Computed values

interstitial H2O (molecular or as 2 OH) in a-In-Ga-Zn-O with In:Ga:Zn = 1:1:4, Fermi level at the conduction band minimum, against water vapour
functional: HSE
remark: a learned potential made the glass; not checked against measurements, and a related check on crystals missed; without dispersion
std. dev. of E$_{form}$ over void-side sites for the whole molecule at q = 0: 0.41 eV